[r2SCAN] ordered Mg0.5Zn0.5Pd (P4/mmm, no. 123), neutral Pd_Mg, supercell size: 32 atoms: average outward breathing displacement of the defect's nearest neighbours = -0.014 Å, largest displacement magnitude among host-lattice atoms = 0.141 Å
[HSE12] Ag3PSe4 (Pmn2_1, no. 31), (100) slab, 3.9 Å thick layer: computed band-gap energy = 2.46 eV
[r2SCAN+D3(BJ)-ATM] V2TiSi6 (C222, no. 21): density of states within about 0.2 eV of the Fermi energy = 0.309 states/eV per atom
[HSE06] Ir4MgSr2Ge3 (P-4m2, no. 115), Zn_Mg, 1-in-4 replacement: density of states within about 0.4 eV of the Fermi energy = 0.294 states/eV per atom
[GAM] BiAuSr (F-43m, no. 216), neutral V_Au, 24-site supercell, all Δμ = 0 relative to the elemental phases: defect formation energy = 0.32 eV
[r2SCAN] D022 tantalum trialuminide, Ag_Al (site 1 of 2), 1-in-27 replacement: substitutional energy = 1.37 eV
[TM] Nb2CSb (R-3m, no. 166), Sn_Sb, 1-in-13 replacement: density of states within about 0.4 eV of the Fermi energy = 0.656 states/eV per atom
[HSE06] ordered Hf0.5Ti0.5Se2 (Pc, no. 7): mean atomic volume = 21.3 Å³ per atom
[r2SCAN] GaAl2Cu3Te6 (P31m, no. 157): formation energy per atom = -0.32 eV atom⁻¹
[optB88-vdW] WMo9Ge4Si2 (P1), Al substituting for Si (next to 10 Mo), 1 in 4: density of states within about 0.4 eV of the Fermi energy = 0.611 states/eV per atom
[vdW-DF2] Al2CuIr (Cmme, no. 67), neutral Cu_Al (14-fold site), 32-site supercell, all Δμ = 0 relative to the elemental phases: defect formation energy = 1.13 eV
[LDA] SnIn2CaO6 (R3, no. 146), neutral V_In (site 1 of 2), supercell size: 30 atoms (remark: doubtful: the cell, or its vacuum, may be too small for this result): largest on-site spin moment = 0.560 μ_B
[PBEsol] CsLaSTe (R3m), (11-20) surface, 11.2 Å film: surface energy = 0.47 J m-2
[r2SCAN] AlAg2AsS4 (P1, no. 1), neutral He_i, supercell size: 32 atoms: largest displacement magnitude among host-lattice atoms = 1.304 Å
[optB88-vdW] Ag5Zr3, (110)-oriented film, approximately 7 Å thick, with Mg on the outermost Ag sites: work function Φ = 3.51 eV
[HSE06] chalcopyrite cadmium tin arsenide, Te_Cd, 1-in-8 replacement: computed widest band gap in the vicinity of the Fermi level = 0.245 eV, computed HOMO-LUMO gap = 0.245 eV; vs experiment: undoped CdSnAs2 (chalcopyrite, I-42d): band gap 0.26 eV (0 K)
[PET-OMat-S (machine-learned potential)] Pd3Ag7 (P-1), Cd substituting for Ag (site 3 of 4), 1 in 21: substitutional energy = -0.59 eV
[r2SCAN] InTi4N (P2_1/m, no. 11), Pb_In, 1-in-4 replacement: density of states within about 0.4 eV of the Fermi energy = 0.838 states/eV per atom
[r2SCAN] ScPdSi (Pnma): mean atomic volume = 16.5 Å³ per atom
[PBEsol] CuYbAs2 (P4/nmm, no. 129), (100) slab, 7.8 Å thick layer: surface energy = 1.10 J m-2
[HSE06] Pb7S5Se2 (R-3m, no. 166), neutral V_Se, 42-site supercell, all Δμ = 0 relative to the elemental phases (remark: doubtful: it includes the strain energy of another functional's geometry): defect formation energy = 2.37 eV
[PET-OMat-S (machine-learned potential)] Sn3GeRuP4 (P1, no. 1): mean atomic volume = 21.5 Å³ per atom
[LDA] Mg4KSb3 (P4/mmm, no. 123), neutral V_Sb (8-fold site), supercell size: 32 atoms (remark: doubtful): computed widest band gap in the vicinity of the Fermi level = 0.358 eV
[HISS] Ir2NiO6 (P42/mnm): density of states within about 0.4 eV of the Fermi energy = 0.173 states/eV per atom, electron spin polarization in an energy window around E_F = 76.54 %, largest on-site spin moment = 1.693 μ_B
[PBEsol] HfNiP (P-6m2): density of states within about 0.4 eV of the Fermi energy = 0.492 states/eV per atom
[HSE03] AlGa2Ta (I4/mmm, no. 139), (100) slab, 3.8 Å thick layer (remark: doubtful): density of states within about 0.2 eV of the Fermi energy = 0.810 states/eV per atom
[WC] Fe4Mn (R-3m, no. 166), (0001) slab, 4.0 Å thick layer: density of states within about 0.2 eV of the Fermi energy = 1.076 states/eV per atom, electron spin polarization in an energy window around E_F = -5.02 %, largest on-site spin moment = 2.926 μ_B
[r2SCAN] PdRhTi4 (P4/mmm, no. 123), (101) slab, 11.6 Å thick layer: work function Φ = 3.25 eV
[DD-r2SCANH] Sn3Br2I4 (P-3m1, no. 164), Se_Br, doped with 12.5% selenium: computed HOMO-LUMO gap = 0.000 eV
[r2SCAN] TaNb3C2N2 (P-6m2), neutral Nb vacancy (next to 6 N), 32-atom cell: average outward breathing displacement of the defect's nearest neighbours = 0.084 Å, largest displacement magnitude among host-lattice atoms = 0.093 Å
[HISS] magnesium metasilicate ilmenite: computed widest band gap in the vicinity of the Fermi level = 9.444 eV, computed HOMO-LUMO gap = 9.444 eV; vs experiment: MgSiO3 (enstatite, Pbca): band gap 8.8 eV (300 K, normal-incidence specular reflectance)
[WC] Al5Ni4Ru (C2/m, no. 12), (100) slab, 11.8 Å thick layer: work function Φ = 4.13 eV